Computed values

AbC BaC-stacked antiparallel heterobilayer of CdI₂-type ZnBr₂ (top) and SnS₂ (bottom), site order bottom to top, uppercase = anion, coherently strained layers by HSE06 on r2SCAN+rVV10 geometries (remark: not checked against measurements) -> valence band maximum relative to the vacuum above (at 0.32 of the way from Γ to M) -7.390 eV, share of the valence band maximum on layer 1 from the bottom 98 %, share of the valence band maximum on layer 2 from the bottom 2 %, conduction band minimum relative to the vacuum above (at M) -4.924 eV, share of the conduction band minimum on layer 1 from the bottom 99 %, share of the conduction band minimum on layer 2 from the bottom 1 %
2H-MoS₂ [P6₃/mmc, #194], carbon substitutional on sulfur, spin-polarized, total moment 0 μB at charge state 0 and 1 μB at charge state -1 by HSE06 (remark: such values missed their lab check) -> relaxation energy (charge 0, from the geometry of charge -1) 0.13 eV, Huang Rhys factor (charge 0, from the geometry of charge -1) 5.2, effective phonon energy (charge 0, along the 0/-1 configuration coordinate) 24 meV, relaxation energy (charge -1, from the geometry of charge 0) 0.21 eV, Huang Rhys factor (charge -1, from the geometry of charge 0) 5.8, effective phonon energy (charge -1, along the 0/-1 configuration coordinate) 36 meV
reaction MoCp(CO)2(NO)* → MoCp(CO)2* + NO* on Mo(110) precovered with 9.1 CO per nm², supercell area of 1.75 nm² by optB88-vdW//rev-vdW-DF2 (remark: the same calculation in rev-vdW-DF2 missed its lab check on clean surfaces' barriers; an adsorbed state may be short-lived; the barrier may be too high, as the path starts above the reactants' lowest state; the saddle has no imaginary mode on a rigid slab; a lower path, on which other bonds change too, may exist) -> activation barrier from the adsorbed reactant 1.82 eV
monoclinic HfO2 [P21/c], Ca on Hf's site next to interstitial Li, charge -1, atom: O with 2 Hf at 1.99 to 2.07 Å, 1 Li at 2.04 Å and 1 Ca at 2.26 Å, 2.0 Å from the defect by PBEsol ΔSCF on r2SCAN geometries (remark: such values missed their lab check) -> core-level O 1s binding-energy shift (relative to the same site in the perfect crystal) -0.61 eV, core-level O 1s binding-energy shift (relative to the mean over O's sites in the perfect crystal) -0.85 eV
InP(110) (clean surface), O atom (bonded to 2 H, and to In of the surface) of intact adsorbed H2O, adsorption density 0.68 nm⁻² by HSE06 ΔSCF on r2SCAN+rVV10 geometries (remark: not checked against measurements) -> core-level O 1s binding-energy shift (relative to O bonded to 2 H in gaseous H2O) -1.63 eV
a-InGaO (In:Ga = 1:5), Ga atom (bonded to 4 O; 3.71 Å from the defect) at an O vacancy holding two H (charge +2; as one H on metal and a hydroxyl; the missing O was bonded to 1 In and 2 Ga; nearest metals Ga at 1.8 Å, Ga at 1.9 Å, In at 2.3 Å, Ga at 3.1 Å and Ga at 3.3 Å) by r2SCAN (remark: such values missed their lab check; a learned potential made the glass) -> quadrupole coupling C_Q of ⁷¹Ga 31.9 MHz, field-gradient asymmetry η 0.51
sphalerite (ZnS), hydrogen in an interstitial position, spin-polarized, total moment 0 μB at charge state +1 and 1 μB at charge state 0 by r2SCAN (remark: a lower electronic state was found; one charge is never the lowest (negative U); one vibration describes it poorly; such barriers missed their lab check, and real ones can be far lower) -> classical capture barrier from the configuration-coordinate curves (hole capture at charge 0) 0.19 eV
Ti₂N [P4₂/mnm, #136], palladium substitutional on nitrogen by RPBE on r2SCAN geometries (remark: not checked against measurements) -> solution energy (against bulk Pd and N2) 6.43 eV
La-doped m-HfO₂ (P21/c, 12.5% cation substitution, 3.12% of O sites vacant for charge compensation, dopants filling successive cation planes normal to the polar-phase c axis), relaxed lattice, Hf₂₈La₄O₆₂ simulation cell by HSE06 on r2SCAN+rVV10 geometries (remark: not checked against measurements; the polar phase is strongly distorted) -> energy relative to the polar Pca21 phase -19.3 meV per formula unit
H_i near the o-Hf₀.₅Zr₀.₅O₂(100)/a-Al₂O₃ interface, 0.9 Å into the orthorhombic Hf0.5Zr0.5O2 from interface 2, bonded to 1 O at charge +1, bonded to 1 Al + 1 Hf + 1 Zr at charge -1 by HSE06 (remark: one site in one model; a metastable level; the H stays a proton, with its electrons on the stack's own atoms; this method missed its lab check) -> transition level above valence band of amorphous Al2O3 (0/-1) 1.98 eV, transition level below conduction band of amorphous Al2O3 (0/-1) 3.46 eV
wurtzite AlN, complex formed by a zinc substitutional on aluminum and a titanium substitutional on aluminum, charge -1, spin 1/2, about Cs symmetry, nucleus: Zn with 4 N at 2.00 to 2.05 Å, part of the defect, 2.95 Å from the atom with the most spin by r2SCAN on HSE06 geometries (remark: the isotropic part lacks core polarization) -> isotropic ⁶⁷Zn hyperfine coupling a -0.53 MHz, axial ⁶⁷Zn hyperfine coupling b (A∥ = a + 2b) -0.36 MHz
4H-SiC, complex formed by a vacant silicon site and an arsenic substitutional on silicon, hk configuration on the Si sublattice, M = 3 μB (q = 0) and 2 μB (q = -1), metastable geometry in the -1 charge state by HISS (remark: the same atoms are lower as another defect; the spin is unsure; other motions may carry the capture; the carrier moves to other atoms on the way, and a lower barrier may exist; such barriers missed their lab check, and real ones can be far lower) -> Marcus capture barrier (electron capture at charge 0) 0.66 eV
Ta [Im-3m], randomly placed Ge atoms on Ta sites, 12.0 per 100 lattice sites by PBEsol -> root-mean-square displacement of the atoms from their lattice sites 0.11 Å, largest principal strain against the perfect crystal at equal volume (in any cell, uncertain by up to 2 points) 0.6 %
N on Si's site near the interface of SiO2 on Si(001) (model 2), 3.1 Å into the Si from interface 1 by r2SCAN (remark: one site in one model; shallow levels aren't counted) -> stable charge with the Fermi level at the VBM of Si 0.00 e, stable charge with the Fermi level at the CBM of Si -1 e
CH₃OH* decomposition to CH₂OH* and H* on the (211) face of iridium carrying 1.6 acetylacetonate groups per square nanometer, 1.82 nm² cell, acac: acetylacetonate by RPBE//rev-vdW-DF2 (remark: the layer has a lower arrangement that the search missed; the layer rearranges into a higher form than its reference, and a lower one may exist; the search may have missed a lower arrangement of the layer; the clean surface's cell may differ in width) -> energy of the transition state less that on the clean surface, both relative to the gas -0.15 eV
Sn-doped BaZrO₃ perovskite (2 Sn replacing Zr per 8 f.u.), one quasi-random cell, stress-free, space group Cmcm, pseudocubic axes a ≤ b ≤ c by PBEsol (remark: not checked against measurements; its symmetry isn't settled) -> lattice constant a 4.162 Å, lattice constant b 4.162 Å, lattice constant c 4.170 Å, volume per formula unit 72.21 Å³, mean bond angle at the anions that join octahedra 173.3 degrees, largest deviation of a cell angle from 90° 0.1 degrees
amorphous Ga-Zn oxide (Ga:Zn = 1:1), Zn atom (bonded to 4 O; 3.41 Å from the defect) at an O vacancy holding two H (charge +2; as one H on metal and a hydroxyl; the missing O was bonded to 2 Ga and 1 Zn; nearest metals Ga at 1.7 Å, Ga at 1.9 Å, Zn at 2.3 Å, Zn at 2.7 Å and Ga at 3.4 Å) by r2SCAN (remark: not checked against measurements; a learned potential made the glass; without the cell's charged background, about 0.2 eV higher per unit of positive charge; with the core hole its sign may differ) -> initial-state Zn 1s binding-energy shift (relative to its element's mean in the defect-free film) 0.15 eV, initial-state Zn 1s binding-energy shift (relative to the same atom without the defect) -0.09 eV
cyclo[CH(SiCl₂)CHCHCHCH]/tetragonal MoSi₂(110), Mo/Si termination by optB88-vdW//rev-vdW-DF2 (remark: the same calculation in rev-vdW-DF2 missed its lab check) -> formation energy (against HCl(g), SiH4(g), CH4(g) and H2(g)) 1.62 eV
SiO₂(101) (α-cristobalite, 4.9 single silanols/nm²), band of the O-H stretch of hydrogen-bonded OH bonded to Hf (one mode per cell) at the reacting site before the step O-Hf(C5H5)(OH)2* + H2O → O-Hf(OH)3* + CpH (earlier: HfCp(NMe2)3 binds at O-H and loses NMe2 as HNMe2, then H2O replaces the grafted group's NMe2 with OH, releasing HNMe2 (twice)), 1.6 nm² surface cell by r2SCAN+rVV10 (remark: not checked against measurements) -> infrared intensity (per cell, field normal to the surface) 81 km/mol
F⁻-induced Si–C bond scission in Si(CH₃)(OH)₂–CH₃ (low-k SiCOH cluster model) in aqueous solution, 3 additional explicit water molecules, 1 M etchant, associative mechanism by PBE0-D3(BJ)/SMD//B3LYP-D4 (remark: this method missed its lab check) -> Gibbs energy barrier at 25 °C (largest rise from the reactants or any minimum reached first) 165.9 kJ/mol, log10 of the Eyring rate per bond in s⁻¹ (25 °C, 1 mol/L of etchant) -16.3
alpha-Al₂O₃, nitrogen in an interstitial position, spin-polarized, total moment 1 μB at charge state +2 and 2 μB at charge state +1 by r2SCAN (remark: the same atoms are lower as another defect; a lower electronic state was found; from an extrapolated curve; such values missed their lab check) -> relaxation energy (charge +2, from the geometry of charge +1) 1.89 eV, Huang Rhys factor (charge +2, from the geometry of charge +1) 21
interstitial-type O defect near the boundary of non-crystalline SiO₂ on non-crystalline InGaZnO₄, 1.2 Å into the amorphous InGaZnO4 from interface 1, bonded to 1 In + 1 O at charge +2, bonded to 2 Ga + 1 In at charge -2 by HSE06 (remark: one site in one model) -> net spin moment (charge state -1) 1 μB, length of the O atom's shortest bond, to Ga (charge state -1) 1.827 Å, intrinsic atomic orbital (IAO) charge of the O atom (charge state -1) -0.62 e, largest Hirshfeld spin of one atom, on O (charge state -1) 0.48 μB
BF₃ on Si₀.₅Ge₀.₅(100) with Si–OH and Ge–H on every dimer, arranged on alternate sides of the row, molecularly adsorbed at 0.82 per nm² by r2SCAN+rVV10 (remark: one random arrangement of the alloy) -> shortest bond from adsorbate B to surface O 1.61 Å, largest change in B-F bond length on adsorption 0.071 Å
a-InGaO (In:Ga = 3:1), In atom (bonded to 6 O; 2.93 Å from the defect) at interstitial H (charge +1; as a hydroxyl; nearest metals In at 2.4 Å, In at 2.4 Å, In at 2.8 Å, In at 2.9 Å and In at 2.9 Å) by LAK on r2SCAN geometries (remark: such values missed their lab check, which had only other elements; a learned potential made the glass) -> quadrupole coupling C_Q of ¹¹⁵In 145 MHz